First-principles data

Ir8O (R-3m); r2SCAN meta-GGA; bulk modulus B 285 GPa